First-principles data

## Cs2PdS2 in Immm
DFT-PBEsol results
hole effective mass (harmonic mean over directions): 1.063 m_e
Voigt–Reuss–Hill shear modulus: 15.17 GPa
Young's modulus E in the Hill approximation: 39.69 GPa
isotropic Poisson ratio (VRH): 0.308
polycrystalline longitudinal sound velocity: 3.243 km/s

## KNa2H3F6 in C2/m
r2SCAN+D4 results
remark: doubtful
hole effective mass (harmonic mean over directions): 2.914 m_e